Calculated properties

formula, symmetry, case, functional, remark, result
clean RuAl(110), -, "surface Al atom (bonded to 6 Ru and 2 Al, and to Si of the adsorbate; 0.2 Å above the adsorbate-free surface's top heavy atom) beside reacted SiH3(NiPr2) (split into C6H15NSi (on Al and Ru) and 2 × H (on Ru)), adsorbed at an areal density of 1.00/nm²", RPBE ΔSCF on r²SCAN+rVV10 geometries, "its lab check passed, but had no case like this; other products may be lower", core-level Al 2p3/2 binding-energy shift (relative to the substrate's own line) 0.66 eV
gas-phase reaction Si(OMe)3(OtBu) → Si(OMe)2(OtBu) + OMe, -, -, a collision-limit estimate on ωB97M(2)//PBE0-D3(BJ), not checked against measurements, log10 of an upper bound on the high-pressure rate constant in s⁻¹ (200 °C) -37.8; log10 of an upper bound on the high-pressure rate constant in s⁻¹ (300 °C) -27.8; log10 of an upper bound on the high-pressure rate constant in s⁻¹ (400 °C) -20.7
clean Mo(110) surface, -, "MoO2Cl2 adsorbed on a full inhibitor layer of butanoic acid (bound by nPrCOOH → C4H7O* + O* + ½ H2; 3.9 per nm²), lateral cell area 1.54 nm², under 10 Pa of gas", transition-state theory on rev-vdW-DF2//r²SCAN+rVV10, "not checked against measurements; it binds more strongly between the inhibitors; the inhibitors move aside, over an unknown barrier; with estimated vibrations", "log10 of the equilibrium fractional coverage by the intact molecule, ignoring reactions (400 °C) -8.2"
the reaction CH3NCH2* → CH2NCH2* + H* on Mo/Si-terminated tetragonal MoSi2(110), -, -, RPBE//rev-vdW-DF2, -, activation barrier from the adsorbed reactant 1.04 eV; energy of the transition state relative to the gas-phase reactant 0.02 eV
c-[C(CH(CH3)2)CHCHC(CH3)(O)CHCH] adsorbed on Ru(10-11), -, -, r²SCAN+rVV10//rev-vdW-DF2, the same calculation in rev-vdW-DF2 missed its lab check, "formation energy (against CH4(g), H2O(g) and H2(g)) 6.88 eV"
"CH3CH(ads) → CH3(ads) + CH(ads) on RhSi(011) with Si termination, MnP structure type, axes b < a < c", -, -, rev-vdW-DF2, -, C-C distance in the transition state (breaking bond) 2.00 Å; magnitude of the transition state's imaginary frequency (rigid slab) 462 cm-1; net Bader charge on the adsorbate in the transition state -0.79 e; zero-point correction to the forward barrier -0.11 eV
gaseous MoO2(NEtMe)2, -, -, PBE0-D3(BJ), -, dipole moment 4.78 D; HOMO energy -6.47 eV; theoretical HOMO-LUMO gap 5.05 eV; zero-point energy 597.5 kJ/mol; standard entropy at 298 K 523 J/(mol K); harmonic wavenumber of the strongest infrared band 3003 cm-1
reaction 1/3 Ru(s) + Zn(C2H5)2(g) → 1/3 RuZn3(s) + 3/2 C(s) + 5/2 CH4(g), -, -, r²SCAN+rVV10//rev-vdW-DF2, "this method missed its lab check, putting depositions too far uphill", electronic reaction energy -2.72 eV; reaction free energy with each gas at 1 bar (200 °C) -3.47 eV; reaction free energy with each gas at 1 bar (300 °C) -3.61 eV; reaction free energy with each gas at 1 bar (400 °C) -3.74 eV
A-La2O3, -, "Sb atom occupying a La lattice site (Sb_La), lowest-energy configuration for each charge state", r2SCAN, not checked against measurements, relaxation volume (charge 0) -1.1 Å³; slope of the formation energy with tensile biaxial strain in the (001) plane (charge 0) 40 meV/%; slope of the formation energy with tensile strain under uniaxial stress along [100] (charge 0) 8 meV/%
isolated Al adatom at the B-type step (triangular microfacet) on Co(0001), -, -, RPBE, the same calculation in r2SCAN+rVV10 missed its lab check on metal adatoms, "adsorption energy at the step's foot, from the free atom (negative if bound) -3.810 eV"
gas-phase reaction MoO2I → MoOI + O, -, -, optB88-vdW//PBE0-D3(BJ), not checked against measurements, reaction enthalpy at 298 K 674.8 kJ/mol
anatase TiO2, I41/amd, "F on O's site next to a vacancy of Ti, in its lowest form at each charge", HSE06, not checked against measurements, "relaxation volume (charge -3, Fermi level at the valence band top) 3.4 Å³; relaxation volume (charge -3, Fermi level at the conduction band bottom) 4.1 Å³; slope of the formation energy with tensile biaxial strain in the (001) plane (charge -3, Fermi level at the valence band top) -301 meV/%; slope of the formation energy with tensile strain under uniaxial stress along [100] (charge -3, Fermi level at the valence band top, minimum over orientations) -125 meV/%; slope of the formation energy with tensile strain under uniaxial stress along [100] (charge -3, Fermi level at the valence band top, maximum over orientations) -113 meV/%"
Al3Sc, Pm-3m, "S trapped at a vacancy of Al, S next to 8 Al and 4 Sc, including the vacancy's formation, S taken from S2 gas, removed Al referred to the pure element", r2SCAN, not checked against measurements, solution energy (without zero-point energy) 0.06 eV; solution energy (with zero-point energy) 0.06 eV
a-InGaZnO4 (cooling rate 270 K/ps), -, "Zn atom (bonded to 5 O; to 4 O without the defect; 3.70 Å from the defect) at an O vacancy (charge +2; the missing O was bonded to 1 In, 1 Ga and 2 Zn; nearest metals Zn at 1.6 Å, In at 2.3 Å, Zn at 2.3 Å, Ga at 2.7 Å and In at 3.4 Å)", HSE06 on r²SCAN geometries, such values missed their lab check; a learned potential made the glass, quadrupole coupling C_Q of ⁶⁷Zn -35.0 MHz
gas-phase reaction W(NEt2)6 → W(NEt2)5 + NEt2, -, -, a collision-limit estimate on r²SCAN-D4//PBE0-D3(BJ), not checked against measurements, log10 of an upper bound on the high-pressure rate constant in s⁻¹ (200 °C) 3.2; log10 of an upper bound on the high-pressure rate constant in s⁻¹ (300 °C) 6.6; log10 of an upper bound on the high-pressure rate constant in s⁻¹ (400 °C) 8.9
reaction Ti(CH3CH(CH3)O)4(g) + 9/4 [Al(CH3)2Cl]2(g) → Al3Ti(s) + 3/2 AlCl3(g) + 4 CH3C(CH3)O(g) + 3 CH3CCH(g) + 19/2 H2(g), -, -, ωB97M-V with measured sublimation enthalpies and rev-vdW-DF2's formation energy of the solid, this method missed its lab check, reaction enthalpy at 298 K 16.60 eV
(0001) face of beta-Si3N4 carrying 6.0 NH2 and 6.0 NH groups per square nanometer, -, "etch step (*N)2(*NH)HfF + HF(g) → (*N)2HfF2···*NH2 (HF adding across the Hf-N back bond (to *NH); Hf in place of the reacting Si atom; the site also has a dative bond to *NH), 1.50 nm² surface cell", r²SCAN+rVV10, -, "highest occupied level of the slab (before the step, relative to vacuum) -4.55 eV; lowest unoccupied level of the slab (before the step, relative to vacuum) -0.70 eV; change in the cell's outward dipole (at the transition state, from the surface before the step) -0.11 e Å"
vapor-phase conversion of CuCl and Zn(C2H5)2 into Cu(C2H5) and Zn(C2H5)Cl by exchange of ligands, -, -, PW6B95-D3(BJ)//ωB97X-D3(BJ), not checked against measurements, reaction enthalpy at 298 K -24.8 kJ/mol
gas-phase reaction Hf(CH3)2Cp2 + cyclo[OSiH2OSiH2] → Hf(OSiH2OSiH2CH3)(CH3)Cp2, -, second reactant: a molecular model of a siloxane ring of two Si; surface modeled: silica, ωB97X-D3(BJ), -, "activation entropy at 298 K and 1 bar (from separated reactants, singlet path) -203.4 J/(mol K); zero-point contribution to the activation enthalpy (from separated reactants, singlet path) 12.6 kJ/mol"
gas-phase reaction MoCl5 + Si(NH2)4 → Mo(NHSi(NH2)3)Cl4 + HCl, -, second reactant: a molecular model of an amino group; surface modeled: silicon nitride, ωB97X-D3(BJ) (ωB97X-V for some structures), "another of the model's groups binds in the highest saddle, which may lie too low", "activation entropy at 298 K and 1 bar (from separated reactants, doublet path) -196.2 J/(mol K); zero-point contribution to the activation enthalpy (from separated reactants, doublet path) 2.7 kJ/mol"
OH-terminated amorphous HfO2 (6.7 OH nm⁻²), -, "reaction O-H* + Ru(tmm)(CO)3 → O-Ru(CO)3(tmm·H)* (Ru(tmm)(CO)3 = tricarbonyl(trimethylenemethane)ruthenium) at a full inhibitor layer of trimethoxy(propyl)silane (bound by Si(nPr)(OMe)3 + H* → SiC5H13O2* + CH4O; 2.5 per nm²), 1.19 nm² supercell", r²SCAN+rVV10, "not checked against measurements; from a constrained structure, not a true saddle; one patch of a glass that a learned potential made", "transition-state energy (relative to the separated reactants) 3.19 eV; activation barrier (from the adsorbed state) 3.73 eV; shift of the transition-state energy by the inhibitor (inhibited less uninhibited surface, each at its best site) 2.90 eV"
TaN (11-23) twin boundary (WC type), -, -, r2SCAN, not checked against measurements, grain boundary energy 2.847 J/m²; excess volume per area 0.75 Å
gas-phase ion-pair formation e⁻ + Al(iPr)Cl → AlCl⁻ + iPr⁺ + e⁻, -, -, CCSD(T)//ωB97X-D3(BJ), not checked against measurements, thermochemical threshold energy at 0 K 8.31 eV
tetragonal polymorph of Hf0.5Zr0.5O2 (P42/nmc) with cerium replacing 6.25% of the host cations, -, "εxx = εyy = 0% referred to the polar phase's (001) plane, this phase's own lowest-energy orientation, one SQS realization, Hf15Zr15Ce2O64", r²SCAN+rVV10, not checked against measurements, mean optical permittivity 5.05
the gas-phase dissociative electron attachment e⁻ + SiF3(dmae) → SiF2(dmae)⁻ (rearranged) + F, -, dmae: 2-dimethylaminoethoxo, r²SCAN-D4//ωB97X-D3(BJ), not checked against measurements, thermochemical threshold energy at 0 K 5.24 eV
Ge (Fd-3m) doped with 1.56 at.% substitutional Ga (6.8×10²⁰ cm⁻³), -, "neutral dopants in a periodic supercell, undoped r2SCAN lattice parameters, without SOC, CBM taken at L", TASK on r²SCAN geometries, the same calculation in HSE06 missed its lab check, rise of the absorption edge 0.637 eV; optical effective mass of the holes 0.267 m_e; unscreened plasma energy 1.88 eV
"wz-ZnO:Li,Sc with 25% Li and 25% Sc as percentages of all cation sites", -, "unstressed, disorder represented by a single Zn24Li12Sc12O48 quasirandom cell", HSE06, not checked against measurements, static permittivity perpendicular to c (at fixed strain) 8.77; static permittivity along c (at fixed strain) 15.41
reaction Co(tmeda)Cl2* → Co(CH3N(CH2)CH2CH2N(CH3)CH3)Cl2* + H* on Si-terminated CoSi2(111), -, tmeda: tetramethylethylenediamine, optB88-vdW//rev-vdW-DF2, the same calculation in rev-vdW-DF2 missed its lab check, activation barrier from the adsorbed reactant 1.05 eV; energy of the transition state relative to the gas-phase reactant -0.95 eV
bare Ag(111) surface, -, "ordered monolayer of the phosphonic acid C10H6F17O3P (R-PO(OH)2 → RPO3H* + ½ H2, R = 1H,1H,2H,2H-perfluorodecyl), grafting density 2.32 molecules/nm², 1 per simulation cell", rev-vdW-DF2, -, number of gauche bonds in the tails 0 per cell; mean number of bonds to the surface 3 per molecule; mean bond length from the molecule's O to the surface's Ag 2.40 Å
interstitial H in amorphous In-Ga-Zn oxide (In:Ga:Zn = 4:1:1), -, "mean over sites, Fermi level at the conduction band minimum, against ½H2", HISS, a learned potential made the glass; not checked against measurements, "formation energy (charge +1) -0.61 eV; formation energy (charge -1, counting only the hydride at -1) 0.89 eV"
monoclinic Ga2O3, -, "N atom occupying an O lattice site (N_O), O_3c site (two Ga_tet neighbors), charge 0, 1 unpaired spin, 1E20 defects/cc, directional avg.", r²SCAN + T-matrix and Boltzmann transport, "this method missed its lab check; leaves out scattering by the defect's spin or reorientation; probably a little high, from the phonon mesh", reduction of the lattice thermal conductivity at 300 K 2.1 %; added thermal resistivity at 300 K 1.1 m K/kW
SiCl2Br⁻ formation by electron attachment to gas-phase SiCl3Br with loss of a neutral chlorine atom, -, -, CCSD(T)//ωB97X-D3(BJ), not checked against measurements, thermochemical threshold energy at 0 K 1.62 eV